DFT results

Sc in place of Al at the 180° domain wall on (10-10) in wurtzite AlN, the zigzag inversion boundary IDB*, at +4% biaxial strain across the polar axis, charge 0, one defect per 94 Å² of wall, wall moving held flat by r2SCAN+rVV10 (remark: not checked against measurements) -> barrier for the wall to step through the defect (easier direction) 1.872 eV, barrier for the wall to step through the defect (harder direction) 2.055 eV, highest overall climb for the wall to pass the defect (easier direction) 2.171 eV, highest overall climb for the wall to pass the defect (harder direction) 2.177 eV, barrier for the same area of wall without the defect 2.007 eV